{"formula": "bilayer model 2 of a-SiO2 on top of a-InGaZnO4", "case": "O atom (bonded to 1 Zn at 1.91 Å and 2 In at 2.10 to 2.23 Å; 2.7 Å from the defect's centre; 1.5 Å into the amorphous InGaZnO4 from the interface) at Cu on Ga's site with added H (charge 0; spin moment 1 μB; 3.6 Å into the amorphous InGaZnO4 from the interface) in a stack", "xc": "PBEsol ΔSCF on HSE06 geometries", "remark": "atoms' shifts narrowly missed their lab check; one small model of the interface; a lower structure may be missing", "initial-state part of the O 1s shift (relative to the mean line inside the amorphous InGaZnO4 without the defect) [eV]": -0.39, "final-state (screening) part of the O 1s shift (relative to the mean line inside the amorphous InGaZnO4 without the defect) [eV]": -0.17}